Calculated properties

| crystal | space group | system | functional | remark | γ$_{surf}$ [J m⁻²] |
|---|---|---|---|---|---|
| NbCo$_{6}$Ge$_{6}$(10$\bar{1}$1) surface | #191 | 11.2 Å film | GGA-PBE | doubtful: it includes the strain energy of another functional's geometry | 1.7 |
| ferroelectric LiTaO3 | R3c | (11-20) surface, 7.7 Å film | GGA-PBEsol | - | 1.5 |
| LiGaS2 | P-3m1 | (10-10) surface, 18.3 Å film | PBE+D3(BJ) | doubtful: it includes the strain energy of another functional's geometry | 0.8 |
| Li3Ga2 | R-3m | (0001) surface, 18.4 Å film | GGA-PBE | doubtful: it includes the strain energy of another functional's geometry | 1.7 |